Compound	Space group	Case	Theory	Remark	Energy of formation [eV]
ordered PtS1.25Te0.75	Pm	neutral Pt vacancy defect (VPt) (site 1 of 4), 24-atom cell, from the pure elements	rev-vdW-DF2	doubtful: it includes the strain energy of another functional's geometry	2.47
TiGeO4	I41md	neutral Ge vacancy defect (VGe), 48-atom cell, from the pure elements	r2SCAN-L	doubtful: it includes the strain energy of another functional's geometry	10.12
Cs2ZnS2	Ibam	neutral Cs vacancy defect (VCs), 30-atom cell, from the pure elements	PBEsol	-	2.95
Ni3Cu4	I4/mmm	neutral H interstitial, 35-atom cell, Cu-rich	SevenNet-l3i5 (machine-learned potential)	-	0.33
Zn3Al2S5Se	R3	neutral Al antisite on the Zn site (AlZn), 33-atom cell, from the pure elements	PBEsol	-	1.18
Y4AuGaO	P21/m	neutral Y vacancy defect (VY) (next to 1 Au and 1 O), 28-atom cell, from the pure elements	HSE06	doubtful: it includes the strain energy of another functional's geometry	3.15
Ga6AlAs5Sb2	I-4m2	neutral As vacancy defect (VAs) (site 3 of 3), 28-atom cell, from the pure elements	r2SCAN	-	3.31
LiTiNO	Pmmn	neutral Li vacancy defect (VLi), 32-atom cell, from the pure elements	SevenNet-0+D3(BJ) (machine-learned potential)	-	2.93
ordered Hf0.5Ti0.5NbO4	Pmm2	neutral Nb vacancy defect (VNb) (site 2 of 2), 24-atom cell, from the pure elements	rMS-RPBEl	doubtful: it includes the strain energy of another functional's geometry	4.08
Sc4Se3S	Cmmm	neutral Se vacancy (site 1 of 2), 32-atom cell, from the pure elements	PET-OMat-S (machine-learned potential)	-	3.66
Ga6AlN3P4	R3m	neutral N vacancy (site 2 of 3), 56-atom cell, from the pure elements	LDA	doubtful: it includes the strain energy of another functional's geometry	2.83
Y2Nb2C3	P-1	neutral C vacancy defect (VC) (next to 2 Nb), 35-atom cell, from the pure elements	r2SCAN	-	1.94
Y2Co2Ga	P4/mbm	neutral Y vacancy defect (VY), 30-atom cell, from the pure elements	HSE06	doubtful: it includes the strain energy of another functional's geometry	2.45
Mg6InAl	P4/mmm	neutral Mg vacancy (next to 4 Al and 8 Mg), 32-atom cell, from the pure elements	HSE06	doubtful: it includes the strain energy of another functional's geometry	0.76
CoPtNi3	I4mm	neutral Ni antisite on the Pt site (NiPt), 25-atom cell, from the pure elements	PET-OMat-S (machine-learned potential)	-	-0.09
AgF2H	R-3m	neutral F vacancy, 32-atom cell, from the pure elements	PBEsol	-	3.83
Hf6CuZn5	C2/m	neutral Hf antisite on the Zn site (HfZn) (site 3 of 3), 24-atom cell, from the pure elements	SevenNet-0 (machine-learned potential)	-	0.63
Mg3Pt3In2	P63/mcm	neutral Mg antisite on the In site (MgIn), 32-atom cell, from the pure elements	r2SCAN-L	doubtful: it includes the strain energy of another functional's geometry	-0.68
SrMgPdSi2	I-4m2	neutral Pd antisite on the Mg site (PdMg), 25-atom cell, from the pure elements	r2SCAN+rVV10	-	-0.71
ordered PbSnSe1.5Te0.5	Pmmm	neutral Te vacancy defect (VTe), 32-atom cell, from the pure elements	LDA	-	1.89
PdBiSe	P3m1	neutral Se-on-Pd antisite, 27-atom cell, from the pure elements	r2SCAN	-	0.65
ordered Mg0.4Cd0.2Zn0.4Se	I-4m2	neutral Se vacancy defect (VSe) (next to 2 Cd and 2 Zn), 30-atom cell, from the pure elements	LDA	doubtful: it includes the strain energy of another functional's geometry	3.06
K2Se5	C2/m	neutral K vacancy defect (VK), 28-atom cell, K-rich	HSE06	doubtful: it includes the strain energy of another functional's geometry	2.98
Nb3Br8	-	neutral Br vacancy defect (VBr) (site 2 of 4) in a sheet, 33-atom cell, Br-rich	HSE06	doubtful: it includes the strain energy of another functional's geometry	3.27
Mg4CdZnO6	C2/m	neutral Zn antisite on the Mg site (ZnMg) (site 1 of 2), 24-atom cell, from the pure elements	HSE06	doubtful: it includes the strain energy of another functional's geometry	2.82
Pd9Au2Zn	P4/mmm	neutral N interstitial, 24-atom cell, from the pure elements	r2SCAN+D3(BJ)+SOC	doubtful: it includes the strain energy of another functional's geometry	1.23
Hf4AlC2Se	P-6m2	neutral Al vacancy defect (VAl), 32-atom cell, from the pure elements	PBEsol	-	2.95
K4AgAuP2	C2/m	neutral native Au interstitial (Au_i), 32-atom cell, from the pure elements	HSE06	doubtful: it includes the strain energy of another functional's geometry	1.78
Ba3ZrTi2O9	P-3m1	neutral Zr-on-Ba antisite (site 2 of 2), 30-atom cell, from the pure elements	PET-OMat-S (machine-learned potential)	doubtful: the cell's symmetry or starting geometry may have kept it from a lower structure	3.98
K3BiAs6Se12	P-3	neutral H interstitial defect (H_i), 44-atom cell, from the pure elements	MS0	doubtful: it includes the strain energy of another functional's geometry	1.54
Nb4SnC2S	P-6m2	neutral C antisite on the S site (CS), 32-atom cell, from the pure elements	BEEF-vdW	doubtful: it includes the strain energy of another functional's geometry	1.71
Sc8Se3S4	C2/m	neutral native Se interstitial (Se_i), 30-atom cell, from the pure elements	r2SCAN	-	-3.81